InGaZnO4 in the amorphous phase, Ga atom (with a share of the trapped electrons; neighbours O at 1.84, 1.91 and 1.91 Å; nearest metal In at 2.64 Å; 1.71 Å from the defect) at an O vacancy with one H 2.2 Å away (charge -1; as H on metal; the missing O was bonded to 1 In, 1 Ga and 1 Zn; the metals nearest to the vacant site are In at 1.6 Å, Ga at 1.7 Å, Zn at 2.5 Å, Zn at 2.7 Å and Ga at 3.7 Å)
functional: HSE06 on r2SCAN geometries
remark: such values missed their lab check; a learned potential made the glass; metals trap two of the electrons, and in HSE06 such forms are almost never as stable as charge +1
⁷¹Ga QCC (C_Q): -13.2 MHz
electric field gradient asymmetry parameter: 0.68

TiO2(110) (rutile, fluorinated, terminal F: 5.2 nm⁻², bridging F: 5.2 nm⁻²), etch step *TiF + *O + HF(g) + H2O(g) → *TiF-F + *O-H + H2O(g) (HF splitting its H-F bond over TiF and O, with H2O as the proton's relay), lateral cell area of 1.15 nm²
functional: rev-vdW-DF2//r2SCAN+rVV10
remark: not checked against measurements; sensitive to the slab's thickness; the product is barely a minimum; the surface is metastable, as it has a lower form
energy of reaction from the isolated reactants to the adsorbed products, without desorption: 0.12 eV

homogeneous gas-phase protolytic reaction between Sc(CH3O)2Cl and CH3OH producing Sc(CH3O)3 and HCl
functional: PBE0-D3(BJ)//ωB97X-D3(BJ)
remark: the same calculation in ωB97M-V missed its lab check on transition metals' reaction enthalpies
ΔH_r(T = 298 K): 47.6 kJ mol⁻¹

amorphous In-Zn mixed oxide with a molar In-to-Zn ratio of 1:5, In atom (bonded to 6 O; 3.05 Å from the defect) at an O vacancy (charge +2; the missing O was bonded to 4 Zn; nearest metals Zn at 1.7 Å, Zn at 2.4 Å, Zn at 2.7 Å, Zn at 2.9 Å and In at 3.1 Å)
functional: LAK on r2SCAN geometries
remark: such values missed their lab check, which had only other elements; a learned potential made the glass; includes a lasting rearrangement of the glass
¹¹⁵In nuclear quadrupole coupling constant (C_Q): 117 MHz

Si-site vacancy close to the interface of a HfO2/SiO2 bilayer on Si(110), on the Si side, 4.4 Å from interface 1 (SiO2 on the top (110) face of Si), site with 4 Si nearest neighbors
functional: HISS
remark: one site in one model; one charge is only metastable; a nearby site is lower; a lower state of another sort isn't counted; the same calculation in HSE06 missed its lab check
thermodynamic transition level ε(+2/+1) relative to the Si valence band maximum: -0.07 eV

amorphous In-Ga-Zn oxide (In:Ga:Zn = 3:1:1), O atom (neighbours Ga at 1.86 Å (which has 4 O), Ga at 1.91 Å (3 O), In at 2.07 Å (5 O); 2.64 Å from the defect) at an O vacancy with one H 2.4 Å away (charge 0; as H on metal; the missing O was bonded to 3 In and 1 Ga; the metals nearest to the vacant site are Ga at 1.6 Å, In at 2.3 Å, In at 2.5 Å, In at 3.6 Å and Ga at 3.8 Å)
functional: LAK on r2SCAN geometries
remark: a learned potential made the glass; it may ionize in a larger cell; this form is never the stable one in HSE06
l = 0 component of the spin population in the atom's PAW augmentation sphere: 0.014 electrons
p-electron spin moment of the atom within its PAW sphere: 0.056 electrons

hafnium zirconium oxide (HfZrO4) (Pc), S-on-O substitution, polar orthorhombic phase, Hf and Zr in alternate (001) planes, charge -1, spin 1/2, on the O site with 1 Hf and 2 Zr at a mean 2.11 Å, about C1 symmetry, nucleus: Zr with 7 O at 2.09 to 2.22 Å, 3.19 Å from the atom with the most spin
functional: DFT-HSE06
remark: hardly checked against measurements for such a metal; much of the isotropic part may be the PAW potential's error; the isotropic part is numerically unsure by about 3 MHz; the orbital term is left out, and may be large; the isotropic part lacks core polarization
⁹¹Zr hyperfine interaction tensor eigenvalue closest to zero: 22.6 MHz
⁹¹Zr hyperfine interaction tensor eigenvalue of second-largest magnitude: 36.5 MHz
⁹¹Zr principal hyperfine coupling constant of largest magnitude: 43.9 MHz

BP:Se (F-43m, [Se] = 1.3×10²¹ cm⁻³, 3.12% of the P sublattice), periodic dopants in charge state q = 0, undoped lattice parameters from r2SCAN, w/o SOC
functional: LAK on r2SCAN geometries
remark: not checked against measurements
ratio of free-electron concentration to dopant concentration: 1